Computed values

1. Cu4Mg4NiO9 in Imm2: HSE06 ΔEf -1.7 eV/atom
2. CaNiO3 in Pnma: r²SCAN ΔEf -1.8 eV/atom
3. Cu2LuO4Y in R-3m: optB86b-vdW ΔEf -2.5 eV/atom
4. Al4Ni13Pd2Ta in P4/m: r²SCAN ΔEf -0.4 eV/atom
5. O6RbScZr2 in P-31m: r²SCAN ΔEf -3.4 eV/atom
6. Ca8Ni3Au5 in Cmm2: r²SCAN ΔEf -0.5 eV/atom
7. ClDyH2 in P-3m1: r2SCAN+rVV10 ΔEf -1.5 eV/atom
8. C6Pb2Sn2Zr9 in C2/m: r²SCAN ΔEf -0.8 eV/atom
9. KGdRu3GeSi2 in P4/nmm: r²SCAN ΔEf -0.7 eV/atom
10. B7Sc2W5 in Cmcm: r²SCAN ΔEf -0.6 eV/atom
11. BF5Mg in C2/c: r2SCAN+rVV10 ΔEf -3.4 eV/atom
12. P6Se18Y4 in P321: HSE06 ΔEf -0.8 eV/atom
13. NiNb4Se8 in P63/mmc: r²SCAN ΔEf -1.0 eV/atom
14. HgNa6Te3 in I4/mmm: r2SCAN+rVV10 ΔEf -1.0 eV/atom
15. AsB3O6 in P212121: r²SCAN ΔEf -2.2 eV/atom
16. Ge25Si14Sn in P-4: r²SCAN ΔEf 0.0 eV/atom